Calculated properties

amorphous Ga2O3, Ga atom (bonded to 4 O; to 5 O without the defect; 3.67 Å from the defect) at an O vacancy (charge 0; the missing O was bonded to 4 Ga; nearest metals Ga at 2.0 Å, Ga at 2.1 Å, Ga at 2.3 Å, Ga at 2.3 Å and Ga at 3.1 Å) by r2SCAN meta-GGA (remark: not checked against measurements; a learned potential made the glass; with the core hole its sign may differ) → initial-state Ga 1s core-level shift (CLS) from the mean Ga binding energy in the defect-free film -0.07 eV, defect-induced initial-state shift in the Ga 1s binding energy of the same atom 0.29 eV
monoclinic zirconia, Tc substituting for Zr, charge +1, spin 1, about C1 symmetry, nucleus: O with 1 Tc at 2.00 Å and 2 Zr at 2.10 to 2.11 Å, 2.0 Å from the atom with the most spin by HSE06 hybrid DFT → isotropic ¹⁷O hyperfine constant A_iso -2.46 MHz, axial component of the ¹⁷O hyperfine tensor, (A∥ − A_iso)/2 -2.88 MHz, electric quadrupole interaction constant eQV_zz/h of O-17 -4.15 MHz, nuclear quadrupole coupling asymmetry η 0.40, Voronoi spin population of the atom 0.035 electrons, s-orbital spin population in the atom's PAW sphere 0.001 electrons
α-cristobalite SiO2(101) with a single-silanol density of 4.9 nm⁻², band of the O-H stretch of OH bonded to C and Hf (one mode per cell) at the reacting site after the step O-HfCl3* + glycol → O-HfCl2(OCH2CH2OH)* + HCl (earlier: HfCl4 binds at O-H and loses Cl as HCl), in-plane cell area of 1.6 nm² by DFT (PBEsol) (remark: such values missed their lab check in r2SCAN+rVV10; another conformer than in r2SCAN+rVV10; the product may have lower forms) → ν̃_harm 3658 1/cm
luzonite Ga3AlAs4 [P-43m], Y on Ga's site, an ordered alloy by r2SCAN meta-GGA → yttrium Bader net charge at a total defect charge of 0 1.80 e
gas-phase silylation Rh(EtCp)(cod) + SiH4 → Rh(SiH3)(cod) + EtCpH, EtCpH: 1-ethylcyclopentadiene, cod: 1,5-cyclooctadiene by transition-state theory with Eckart tunneling on PBE0-D3(BJ)//ωB97X-D3(BJ) (remark: not checked against measurements; part of the path wasn't followed, so the barrier may be higher; a lower saddle may exist) → log₁₀ of the rate coefficient in cm³ molecule⁻¹ s⁻¹ at 100 °C in the high-pressure limit -31.2, log₁₀ of the rate coefficient in cm³ molecule⁻¹ s⁻¹ at 200 °C in the high-pressure limit -27.3, log₁₀ of the rate coefficient in cm³ molecule⁻¹ s⁻¹ at 300 °C in the high-pressure limit -24.8, log₁₀ of the rate coefficient in cm³ molecule⁻¹ s⁻¹ at 400 °C in the high-pressure limit -22.9
RhCl(CO) adsorbed on Rh(211) with an O precoverage of 15.0 nm⁻², in-plane cell area 1.07 nm² by r²SCAN+rVV10//rev-vdW-DF2 (remark: the same calculation in rev-vdW-DF2 missed its lab check on clean surfaces; the surface itself rearranges; the layer rearranges into a higher form than its reference, and a lower one may exist; the search may have missed a lower arrangement of the layer; the slab's lower magnetic state isn't used) → E_form (ref. Rh(s), CH4(g), H2O(g), HCl(g), H2(g)) 1.42 eV
4H-silicon carbide, H at an interstitial site complexed with Cl substituting for C, at a hexagonal (h) C lattice site, total spin moment 1 μB in the +1 charge state and 0 μB in the 0 charge state, a metastable rather than ground state in the +1 charge state by HISS + one-dimensional multiphonon theory with HSE06 coupling (remark: near or past the s-wave limit, so it only shows fast capture; depends on where the coupling is taken; such values missed their lab check badly, and real capture can be far faster) → direct nonradiative multiphonon electron capture cross section at room temperature, initial charge state +1 1.4e-13 cm²
tin-doped ZrO2, antipolar orthorhombic phase (Pbca), dopant concentration 6.25% of cation sites, epitaxially strained to the (001) plane of the polar phase at -2% biaxial strain, in its own lowest-energy orientation, single Zr30Sn2O64 SQS by HSE06 on r²SCAN+rVV10 geometries (remark: not checked against measurements) → theoretical band-gap energy (counting any defect levels) 5.26 eV
intermetallic ScAl [Pm-3m], Ta substituting for Al by PBEsol on r²SCAN geometries (remark: not checked against measurements) → dissolution energy of Ta with elemental bulk Ta and Al as reference states 0.69 eV
Ge(100)-2×1 surface saturated with H–Ge–Ge–OH dimers, all oriented the same way within a row, O atom (in HO4Ru; bonded to Ru) of reacted RuO4 (turned into HO4Ru (with H from the slab, on Ge)), θ = 0.78 nm⁻² by r²SCAN ΔSCF on r²SCAN+rVV10 geometries (remark: not checked against measurements; other products may be lower; less sure, as electrons probably drifted into a level that the hole pulls down) → chemical shift ΔEb of the oxygen 1s binding energy relative to oxygen bonded to ruthenium in RuO4 vapour -4.13 eV, screening contribution to the O 1s binding energy shift with respect to O bound to Ru in gaseous RuO4 -2.27 eV
amorphous SiOCN (hydrogen content 11 at.%, cell composition Si40O40N18C10H14), reaction Si-C + CH3OH → Si-OCH3 + H-C of one molecule with one Si-C bond, one representative bond, r = 1.86 Å, attacked atom Si (neighbors O ×2, N ×1, C ×1), leaving atom C (neighbors H ×2, Si ×2, angles to the bond 109°/110°/112°) by PBE0-D3(BJ) on r²SCAN+rVV10 geometries (remark: the glass is a bond-switching model) → theoretical HOMO–LUMO gap at Γ of the initial molecule-free cell 6.46 eV, theoretical supercell band gap at Γ with the unreacted molecule nearby 6.43 eV, theoretical transition-state band gap at Γ 6.25 eV, theoretical Γ–Γ gap of the periodic cell in the product configuration 6.37 eV
CH3 adsorbed at 4.8 CH nm⁻² precoverage on the Si-terminated tetragonal WSi2(112) surface, in-plane cell area 1.24 nm² by rev-vdW-DF2 (remark: this method missed its lab check on clean surfaces; the surface itself rearranges) → adsorption energy (negative values indicate binding) -2.99 eV, ΔΔE_ads vs. clean surface (positive = weaker binding) -0.09 eV
ferroelectric Pca2_1 Hf0.5Zr0.5O2(001) film sandwiched between Mo(110) electrodes under short-circuit conditions, 8 cation monolayers, chemically ordered alloy, epitaxially strained bcc Mo, ideal abrupt monodomain, nonpolar reference cubic fluorite, Ti substituted for the electrode metal in the plane next to the film at the top interface, P pointing toward the bottom, away from the top interface by RPBE on r²SCAN+rVV10 geometries (remark: not checked against measurements) → top-interface electron Schottky barrier shift with respect to the unmodified interface -0.47 eV
a Si dangling bond (backed by two Si and one O) with added NH2 near the interface of HfO2/SiO2 on Si(001), 0.5 Å into the Si from interface 4, the lower (001) face of Si against SiO2 by HISS (remark: one site in one model; shallow levels aren't counted; a lower structure may be missing; its depth differs with its charge) → charge state of lowest formation energy over the whole Si band gap 0.00 e
amorphous In-Zn oxide (In:Zn = 1:5), O atom (bonded to 2 In and 2 Zn at 1.99 to 2.17 Å), defect-free, quenched sample 4 by r2SCAN meta-GGA (remark: such values missed their lab check; a learned potential made the glass) → NQCC C_Q for ¹⁷O 2.90 MHz, asymmetry parameter of the nuclear quadrupole interaction 0.27
bare AlN(10-10), ordered monolayer of the alcohol C10H5F17O (R-OH → RO* + H*, R = 1H,1H,2H,2H-perfluorodecyl, H* on a surface anion), 2.59 molecules per nm², 2 per cell by rev-vdW-DF2 (remark: this kind of calculation missed its lab check; such tilts were far too large) → average inclination of the tails to the substrate normal 48.5 °
Al_3 cluster supported on bare rutile TiO2(110), most stable configuration found, no reaction with the surface by r²SCAN+rVV10 (remark: this method missed its lab check; an atom lies within the surface; the lowest form lies wholly beneath the top layer; depends on the slab's thickness) → E_form per atom (vs. bulk metal) -1.03 eV, Eb/n relative to isolated gas-phase atoms (positive = bound) 4.77 eV
gaseous CuMe2, name: dimethylcopper by G0W0@ωB97X-D3(BJ)//ωB97X-D3(BJ) (remark: not checked against measurements) → EB of occupied level 7 (numbered from the HOMO, degenerate levels grouped) 11.1 eV, EB of occupied level 8 (numbered from the HOMO, degenerate levels grouped) 11.3 eV, EB of occupied level 9 (numbered from the HOMO, degenerate levels grouped) 12.1 eV, EB of occupied level 10 (numbered from the HOMO, degenerate levels grouped) 12.1 eV, EB of occupied level 11 (numbered from the HOMO, degenerate levels grouped) 13.7 eV, EB of occupied level 12 (numbered from the HOMO, degenerate levels grouped) 13.7 eV
cubic In2O3 (space group Ia-3) in which P replaces 3.12% of the In atoms (9.5×10²⁰ cm⁻³), ordered array of neutral impurities, 6 nearest-neighbor O, pure host's r2SCAN lattice, local symmetry 2, spin-orbit coupling neglected by r2SCAN meta-GGA (remark: not checked against measurements) → Fermi level relative to the conduction band minimum in the rigid-band model of the undoped host with the same number of electrons 1.691 eV, DOS at the Fermi level in the rigid-band approximation (undoped host, same electron density) 2.4e+21 per eV per cm³
amorphous In-Ga oxide (In:Ga = 3:1), nearest metal to an H on metal at an O vacancy holding one H (charge -1; with two electrons trapped on metals) by LAK ΔSCF on r²SCAN geometries (remark: not checked against measurements; a learned potential made the glass; without the cell's charged background, about 0.2 eV higher per unit of positive charge; most sites may ionize in a larger cell; some sites aren't minima in HSE06; most sites are probably less stable than at charge +1) → ΔEB(In 3d) relative to the In average in the defect-free film (mean of 7 sites where the atom is In) -0.02 eV, lowest shift in In 3d core-electron binding energy (ΔCEBE) among 7 indium sites, measured from the indium mean in the defect-free film -0.54 eV, In 3d BE shift vs. the defect-free film's In mean (highest of 7 sites occupied by In) 0.53 eV, In 3d XPS binding energy shift from the indium average of the defect-free film, mean of the 3 sites coordinated to 4 O and 1 H 0.01 eV, In 3d XPS binding energy shift from the indium average of the defect-free film, mean of the 4 sites coordinated to 5 O and 1 H -0.04 eV
rutile TiO2 with 1 In for Ti and 1 Ta for Ti in 16 formula units, lowest arrangement found, stress-free, space group Cm, the ideal rutile cell's axes a ≤ b by DFT-LDA (remark: the same calculation in PBEsol on the r2SCAN+rVV10 structure missed its lab check; the rutile cell can't hold a distortion that may lower it) → electronic contribution to the permittivity along a 7.03, ion-clamped dielectric constant along b 7.03, ε^∞_cc 8.32
the aqueous oxidation of the Ge-Ge bond of GeH(GeH3)(OH)-GeH3 (a cluster model of germanium) by H2O2 with HF, 3 further explicit waters, etchant at 1 mol/L, its parts already together, multistep oxidation by ωB97M-V/C-PCM//B3LYP-D4 (remark: this method missed its lab check; no saddle was found, so a constrained structure stands in for it) → G_rel of the Ge–O bond-forming, H-transfer transition state TS1 (25 °C, zero at separated reactants) 86.8 kJ mol⁻¹
surface Al(C2H5)3 splitting into Al(C2H5)2 and C2H5, all adsorbed, on Al/Sc-terminated Al3Sc(111) precovered with 6.9 Br per nm², in-plane cell area 1.16 nm² by harmonic transition-state theory on rev-vdW-DF2 (remark: this method missed its lab check on clean surfaces' barriers; may be too fast, as any rise to the separated fragments isn't counted) → decadic logarithm of the forward rate coefficient in s⁻¹ at 200 °C 0.5, decadic logarithm of the forward rate coefficient in s⁻¹ at 300 °C 2.6, decadic logarithm of the forward rate coefficient in s⁻¹ at 400 °C 4.1, log10(sr) at 300 °C, with sr the reactive sticking coefficient without blocking by the layer -10.3
β-ZrF4(-111), ligand transfer F* + AlH(CH3)2 → H* + AlF(CH3)2, which hands H to a top Zr atom (originally bonded to 6 F), 1.80 nm² cell by rev-vdW-DF2//r²SCAN+rVV10 (remark: r2SCAN+rVV10 missed its lab check on barriers; a higher saddle may lie on the way; a lower path may exist) → reaction barrier with respect to the adsorbed reactant 0.57 eV, energy of the TS referenced to the separated reactants -0.73 eV, ETS − E_products(ads) 0.17 eV, maximum energy climb along the path through desorption, from any state to a later one 1.86 eV